1. Ti3Co6NiPt2 [C2/m]: AM05 average DOS within approximately ±0.4 eV of the Fermi level 0.953 states/eV per atom, spin polarisation near the Fermi level -58.80 %, largest on-site spin moment 1.093 Bohr magnetons
2. CoRhAs2 [Pmn21]: r2SCAN+rVV10 average DOS within approximately ±0.4 eV of the Fermi level 0.510 states/eV per atom, energy relative to the composition-weighted average of RhAs and CoAs in their Pnma forms 43.39 meV/atom
3. PtAlGe [F-43m]: LDA (VWN) (remark: doubtful) average DOS within approximately ±0.4 eV of the Fermi level 0.317 states/eV per atom
4. Nb4Rh4Sn3Sb [P-43m], -0.5% biaxial strain in the (111) plane: optB88-vdW average DOS within approximately ±0.4 eV of the Fermi level 0.900 states/eV per atom